Calculated properties

Within r2SCAN+rVV10, a shorted capacitor of wurtzite AlN (0001) between B-ended ZrB2(0001) electrodes (8 cation planes thick, AlB2-type ZrB2 strained to fit the film, abrupt single-domain model, at the interface that the polarization points away from) (remark: not checked against measurements) is found to have a 2D density of N(film)···B(electrode) close contacts of 12.0 per nm², a d_min(N_film–B_electrode) of 1.61 Å and a mean contact distance d(N_film–B_electrode) of 1.61 Å.